First-principles data

When rhombohedral Ga5Rh9Sr4 (space group R-3m, no. 166) is calculated with DFT (r2SCAN), the plasma energy ħω_p is 3.25 eV, the r.m.s. Fermi speed is 3.64 ×10⁵ m/s, the product of electrical resistivity ρ and carrier mean free path λ is 19.9 ×10⁻¹⁶ Ω m², the minimum plasma energy ħω_p is 2.83 eV, the largest principal value of ωp is 3.97 eV and the ρλ product along the best axis is 13.9 ×10⁻¹⁶ Ω m². When BaPd4Sn12 (space group Im-3) is calculated with DFT (r2SCAN), the plasma energy ħω_p is 3.11 eV, the r.m.s. Fermi speed is 4.60 ×10⁵ m/s and the product of electrical resistivity ρ and carrier mean free path λ is 26.2 ×10⁻¹⁶ Ω m². We ran DFT (r2SCAN) on tetragonal B2CoLaRu (space group I-4m2, no. 119) and found that its plasma energy ħω_p is 2.78 eV, its r.m.s. Fermi speed is 4.25 ×10⁵ m/s, its product of electrical resistivity ρ and carrier mean free path λ is 28.4 ×10⁻¹⁶ Ω m², its minimum plasma energy ħω_p is 2.68 eV, its largest principal value of ωp is 2.83 eV and its ρλ product along the best axis is 27.3 ×10⁻¹⁶ Ω m². We ran r2SCAN+U on trigonal MnO6RhTi (space group P-31c, no. 163) and found that its plasma energy ħω_p is 0.95 eV, its r.m.s. Fermi speed is 1.59 ×10⁵ m/s, its product of electrical resistivity ρ and carrier mean free path λ is 89.1 ×10⁻¹⁶ Ω m², its minimum plasma energy ħω_p is 0.92 eV, its largest principal value of ωp is 0.97 eV and its ρλ product along the best axis is 84.3 ×10⁻¹⁶ Ω m². We ran DFT (r2SCAN) on orthorhombic BiGa2Sr6 (space group Immm, no. 71) and found that its plasma energy ħω_p is 1.58 eV, its r.m.s. Fermi speed is 2.95 ×10⁵ m/s, its product of electrical resistivity ρ and carrier mean free path λ is 67.1 ×10⁻¹⁶ Ω m², its minimum plasma energy ħω_p is 1.18 eV, its largest principal value of ωp is 2.16 eV and its ρλ product along the best axis is 43.1 ×10⁻¹⁶ Ω m². We ran DFT (r2SCAN) on orthorhombic Eu2Pb (space group Pnma, no. 62) and found that its plasma energy ħω_p is 0.80 eV, its r.m.s. Fermi speed is 2.84 ×10⁵ m/s, its product of electrical resistivity ρ and carrier mean free path λ is 225 ×10⁻¹⁶ Ω m², its minimum plasma energy ħω_p is 0.70 eV, its largest principal value of ωp is 0.90 eV and its ρλ product along the best axis is 183 ×10⁻¹⁶ Ω m². When tetragonal NPtTiV2 (space group P4/mmm, no. 123) is calculated with DFT (r2SCAN), the plasma energy ħω_p is 2.38 eV, the r.m.s. Fermi speed is 2.66 ×10⁵ m/s, the product of electrical resistivity ρ and carrier mean free path λ is 26.7 ×10⁻¹⁶ Ω m², the minimum plasma energy ħω_p is 1.91 eV, the largest principal value of ωp is 3.12 eV and the ρλ product along the best axis is 18.2 ×10⁻¹⁶ Ω m². We ran DFT (r2SCAN) on orthorhombic AgBIr (space group Fdd2, no. 43) and found that its plasma energy ħω_p is 3.03 eV, its r.m.s. Fermi speed is 5.30 ×10⁵ m/s, its product of electrical resistivity ρ and carrier mean free path λ is 30.6 ×10⁻¹⁶ Ω m², its minimum plasma energy ħω_p is 2.44 eV, its largest principal value of ωp is 3.49 eV and its ρλ product along the best axis is 24.0 ×10⁻¹⁶ Ω m². We ran DFT (r2SCAN) on orthorhombic C2Cr2La (space group Fddd, no. 70) and found that its plasma energy ħω_p is 2.02 eV, its r.m.s. Fermi speed is 2.25 ×10⁵ m/s, its product of electrical resistivity ρ and carrier mean free path λ is 28.9 ×10⁻¹⁶ Ω m², its minimum plasma energy ħω_p is 1.77 eV, its largest principal value of ωp is 2.34 eV and its ρλ product along the best axis is 20.3 ×10⁻¹⁶ Ω m². We ran DFT (r2SCAN) on monoclinic C3Sc6Se2 (space group C2/m, no. 12) and found that its plasma energy ħω_p is 2.15 eV, its r.m.s. Fermi speed is 2.84 ×10⁵ m/s, its product of electrical resistivity ρ and carrier mean free path λ is 33.8 ×10⁻¹⁶ Ω m², its minimum plasma energy ħω_p is 1.67 eV, its largest principal value of ωp is 2.46 eV and its ρλ product along the best axis is 27.0 ×10⁻¹⁶ Ω m². We ran DFT (r2SCAN) on La2Pd3PtSb4 (space group P-4m2) and found that its plasma energy ħω_p is 3.79 eV, its r.m.s. Fermi speed is 6.26 ×10⁵ m/s, its product of electrical resistivity ρ and carrier mean free path λ is 22.4 ×10⁻¹⁶ Ω m², its minimum plasma energy ħω_p is 2.84 eV, its largest principal value of ωp is 4.18 eV and its ρλ product along the best axis is 18.4 ×10⁻¹⁶ Ω m². When tetragonal LaMg2RhSr (space group P4/mmm, no. 123) is calculated with DFT (r2SCAN), the plasma energy ħω_p is 3.78 eV, the r.m.s. Fermi speed is 5.24 ×10⁵ m/s, the product of electrical resistivity ρ and carrier mean free path λ is 18.5 ×10⁻¹⁶ Ω m², the minimum plasma energy ħω_p is 3.26 eV, the largest principal value of ωp is 4.65 eV and the ρλ product along the best axis is 12.4 ×10⁻¹⁶ Ω m². We ran DFT (r2SCAN) on cubic Fe4SnV (space group F-43m, no. 216) and found that its plasma energy ħω_p is 2.27 eV, its r.m.s. Fermi speed is 2.27 ×10⁵ m/s, its product of electrical resistivity ρ and carrier mean free path λ is 24.4 ×10⁻¹⁶ Ω m² and its current spin polarization is 25 %. When tetragonal CaIn6Rh (space group P4/mmm, no. 123) is calculated with DFT (r2SCAN), the plasma energy ħω_p is 5.14 eV, the r.m.s. Fermi speed is 8.96 ×10⁵ m/s, the product of electrical resistivity ρ and carrier mean free path λ is 17.3 ×10⁻¹⁶ Ω m², the minimum plasma energy ħω_p is 4.97 eV, the largest principal value of ωp is 5.23 eV and the ρλ product along the best axis is 16.4 ×10⁻¹⁶ Ω m². When rhombohedral S3SeTe4Y8 (space group R-3m, no. 166) is calculated with r2SCAN+rVV10, the plasma energy ħω_p is 2.25 eV, the r.m.s. Fermi speed is 4.02 ×10⁵ m/s, the product of electrical resistivity ρ and carrier mean free path λ is 43.0 ×10⁻¹⁶ Ω m², the minimum plasma energy ħω_p is 1.28 eV, the largest principal value of ωp is 2.60 eV and the ρλ product along the best axis is 33.1 ×10⁻¹⁶ Ω m². When tetragonal Ge3MnRh4Y2 (space group P-4m2, no. 115) is calculated with DFT (r2SCAN), the plasma energy ħω_p is 2.18 eV, the r.m.s. Fermi speed is 2.50 ×10⁵ m/s, the product of electrical resistivity ρ and carrier mean free path λ is 31.2 ×10⁻¹⁶ Ω m², the minimum plasma energy ħω_p is 1.67 eV, the largest principal value of ωp is 2.40 eV and the ρλ product along the best axis is 26.9 ×10⁻¹⁶ Ω m². When monoclinic Al2NbV2 (space group C2/m, no. 12) is calculated with DFT (r2SCAN), the plasma energy ħω_p is 3.27 eV, the r.m.s. Fermi speed is 3.80 ×10⁵ m/s, the product of electrical resistivity ρ and carrier mean free path λ is 18.5 ×10⁻¹⁶ Ω m², the minimum plasma energy ħω_p is 2.38 eV, the largest principal value of ωp is 4.13 eV and the ρλ product along the best axis is 12.1 ×10⁻¹⁶ Ω m². When cubic BiRh2Sc (space group Fm-3m, no. 225) is calculated with DFT (r2SCAN), the plasma energy ħω_p is 4.24 eV, the r.m.s. Fermi speed is 2.83 ×10⁵ m/s, the product of electrical resistivity ρ and carrier mean free path λ is 10.2 ×10⁻¹⁶ Ω m² and the current spin polarization is 30 %. We ran DFT (r2SCAN) on cubic IrLiY2 (space group Fm-3m, no. 225) and found that its plasma energy ħω_p is 4.36 eV, its r.m.s. Fermi speed is 5.50 ×10⁵ m/s and its product of electrical resistivity ρ and carrier mean free path λ is 14.3 ×10⁻¹⁶ Ω m². We ran DFT (r2SCAN) on tetragonal AgAl3Ba2Zn4 (space group P-4m2, no. 115) and found that its plasma energy ħω_p is 4.18 eV, its r.m.s. Fermi speed is 6.14 ×10⁵ m/s, its product of electrical resistivity ρ and carrier mean free path λ is 18.4 ×10⁻¹⁶ Ω m², its minimum plasma energy ħω_p is 3.30 eV, its largest principal value of ωp is 4.55 eV and its ρλ product along the best axis is 15.4 ×10⁻¹⁶ Ω m². When orthorhombic Cu3La (space group Pnma, no. 62) is calculated with DFT (r2SCAN), the plasma energy ħω_p is 2.36 eV, the r.m.s. Fermi speed is 2.76 ×10⁵ m/s, the product of electrical resistivity ρ and carrier mean free path λ is 27.3 ×10⁻¹⁶ Ω m², the minimum plasma energy ħω_p is 2.24 eV, the largest principal value of ωp is 2.55 eV and the ρλ product along the best axis is 23.9 ×10⁻¹⁶ Ω m². When tetragonal InIr4Sc5 (space group P4/mmm, no. 123) is calculated with DFT (r2SCAN), the plasma energy ħω_p is 3.73 eV, the r.m.s. Fermi speed is 6.40 ×10⁵ m/s, the product of electrical resistivity ρ and carrier mean free path λ is 24.1 ×10⁻¹⁶ Ω m², the minimum plasma energy ħω_p is 3.61 eV, the largest principal value of ωp is 3.95 eV and the ρλ product along the best axis is 20.0 ×10⁻¹⁶ Ω m². We ran DFT (r2SCAN) on tetragonal Ba2CoNPt (space group P4/mmm, no. 123) and found that its plasma energy ħω_p is 1.52 eV, its r.m.s. Fermi speed is 3.07 ×10⁵ m/s, its product of electrical resistivity ρ and carrier mean free path λ is 80.1 ×10⁻¹⁶ Ω m², its minimum plasma energy ħω_p is 1.24 eV, its largest principal value of ωp is 1.95 eV and its ρλ product along the best axis is 39.7 ×10⁻¹⁶ Ω m². We ran DFT (r2SCAN) on tetragonal NRhSr (space group P4_2/mmc, no. 131) and found that its plasma energy ħω_p is 5.19 eV, its r.m.s. Fermi speed is 7.25 ×10⁵ m/s, its product of electrical resistivity ρ and carrier mean free path λ is 13.6 ×10⁻¹⁶ Ω m², its minimum plasma energy ħω_p is 1.84 eV, its largest principal value of ωp is 6.22 eV and its ρλ product along the best axis is 9.58 ×10⁻¹⁶ Ω m². When Ag3ZnSn (space group P21/m) is calculated with DFT (r2SCAN), the plasma energy ħω_p is 6.64 eV, the r.m.s. Fermi speed is 10.3 ×10⁵ m/s, the product of electrical resistivity ρ and carrier mean free path λ is 11.9 ×10⁻¹⁶ Ω m², the minimum plasma energy ħω_p is 6.09 eV, the largest principal value of ωp is 7.04 eV and the ρλ product along the best axis is 10.6 ×10⁻¹⁶ Ω m². We ran DFT (r2SCAN) on orthorhombic BIrPt (space group Fdd2, no. 43) and found that its plasma energy ħω_p is 3.81 eV, its r.m.s. Fermi speed is 4.11 ×10⁵ m/s, its product of electrical resistivity ρ and carrier mean free path λ is 15.0 ×10⁻¹⁶ Ω m², its minimum plasma energy ħω_p is 2.70 eV, its largest principal value of ωp is 4.34 eV and its ρλ product along the best axis is 12.2 ×10⁻¹⁶ Ω m². When orthorhombic Cu5Ni6Pt (space group Immm, no. 71) is calculated with DFT (r2SCAN), the plasma energy ħω_p is 4.55 eV, the r.m.s. Fermi speed is 3.16 ×10⁵ m/s, the product of electrical resistivity ρ and carrier mean free path λ is 10.0 ×10⁻¹⁶ Ω m², the minimum plasma energy ħω_p is 4.32 eV, the largest principal value of ωp is 4.79 eV and the ρλ product along the best axis is 9.07 ×10⁻¹⁶ Ω m². We ran DFT (r2SCAN) on orthorhombic Ag5Sc6Sn (space group Immm, no. 71) and found that its plasma energy ħω_p is 3.56 eV, its r.m.s. Fermi speed is 3.75 ×10⁵ m/s, its product of electrical resistivity ρ and carrier mean free path λ is 15.4 ×10⁻¹⁶ Ω m², its minimum plasma energy ħω_p is 2.90 eV, its largest principal value of ωp is 3.95 eV and its ρλ product along the best axis is 13.0 ×10⁻¹⁶ Ω m². When monoclinic Sc3Te2Y (space group C2/m, no. 12) is calculated with r2SCAN+rVV10, the plasma energy ħω_p is 1.42 eV, the r.m.s. Fermi speed is 2.15 ×10⁵ m/s, the product of electrical resistivity ρ and carrier mean free path λ is 57.1 ×10⁻¹⁶ Ω m², the minimum plasma energy ħω_p is 1.24 eV, the largest principal value of ωp is 1.63 eV and the ρλ product along the best axis is 42.3 ×10⁻¹⁶ Ω m². We ran DFT (r2SCAN) on Sc12NiIn3 (space group P4/mmm) and found that its plasma energy ħω_p is 1.79 eV, its r.m.s. Fermi speed is 1.77 ×10⁵ m/s, its product of electrical resistivity ρ and carrier mean free path λ is 31.4 ×10⁻¹⁶ Ω m², its minimum plasma energy ħω_p is 1.70 eV, its largest principal value of ωp is 1.95 eV and its ρλ product along the best axis is 28.6 ×10⁻¹⁶ Ω m². We ran DFT (r2SCAN) on monoclinic InPt5 (space group C2/m, no. 12) and found that its plasma energy ħω_p is 5.13 eV, its r.m.s. Fermi speed is 4.04 ×10⁵ m/s, its product of electrical resistivity ρ and carrier mean free path λ is 8.83 ×10⁻¹⁶ Ω m², its minimum plasma energy ħω_p is 3.87 eV, its largest principal value of ωp is 5.70 eV and its ρλ product along the best axis is 7.59 ×10⁻¹⁶ Ω m². When Ti8WSb2 (space group Immm) is calculated with DFT (r2SCAN), the plasma energy ħω_p is 1.67 eV, the r.m.s. Fermi speed is 1.81 ×10⁵ m/s, the product of electrical resistivity ρ and carrier mean free path λ is 35.1 ×10⁻¹⁶ Ω m², the minimum plasma energy ħω_p is 1.09 eV, the largest principal value of ωp is 1.95 eV and the ρλ product along the best axis is 28.1 ×10⁻¹⁶ Ω m².